DFT results

When a (010) slab of LaPTe (roughly 8 angstroms thick, using the ordered phase's crystallographic axes) is calculated with PBEsol, the lattice constant a is 7.732 Å, the lattice constant b is 10.12 Å, the mean distance to the nearest neighbour is 2.725 Å and the height between the outermost atoms is 6.861 Å.
We ran HSE06 on the point defect Al$_{Ge}$ in W$_3$MoGe$_2$Si$_6$ (C2/m, monoclinic) (16.7% Al substitution) and found that its density of states within about 0.4 eV of the Fermi level is 0.130 states/eV per atom.
When the point defect Co$_{Ge}$ in rutile germanium oxide (P4$_2$/mnm, tetragonal) (1/16 substitution) is calculated with r2SCAN+rVV10, the net spin moment of the cell is 3 μB and the largest spin moment on one atom is 2.237 μB.
When the (001) surface of MgAg3ZnGa (P21/m) (8.9 Å film) is calculated with rMS-RPBEl, the density of states within about 0.2 eV of the Fermi level is 0.320 states/eV per atom.
When fluorite-type PtSn2 (Fm-3m) is calculated with r2SCAN, the lattice constant a is 6.484 Å. Experimentally, it has a = 6.425 Å (fluorite type).
We ran PBEsol on ErSF (100) (P4/nmm, tetragonal) (t$_{film}$ = 3.7 Å) (remark: not the ground state) and found that its mean distance to the nearest neighbour is 2.416 Å, its distance between the film's outermost nuclei is 2.914 Å and its shortest distance between two atoms is 2.313 Å.
We ran HSE06 on ScAu$_8$Ga$_2$ (001) (C2/m, monoclinic) (t$_{film}$ = 19.4 Å) (remark: doubtful: it includes the strain energy of another functional's geometry) and found that its surface energy is 0.79 J/m2.
We ran HSE06 on Zn substituting for Co in Ca3ScCoO6 (R-3c) (1 in 4) and found that its computed gap between filled and empty levels is 1.693 eV, its net spin moment of the cell is 1 μB and its largest spin moment on one atom is 1.026 μB.
We ran HSE06 on the (10-11) surface of TiAg2 (P6/mmm) (4.5 Å film) and found that its density of states within about 0.2 eV of the Fermi level is 0.551 states/eV per atom.
We ran PET-MAD-S 1.6 (machine-learned potential) on Ra$_2$IBr$_7$ (P1, triclinic) and found that its bulk modulus is 14 GPa.
We ran r2SCAN on the point defect Cu$_{Nb}$ in delta′-niobium(III) nitride (1/18 substitution) and found that its density of states within about 0.4 eV of the Fermi level is 0.239 states/eV per atom.
When the point defect Hf$_{In}$ in chalcopyrite silver indium ditelluride (1/8 substitution) is calculated with PBEsol, the substitution energy is 0.38 eV.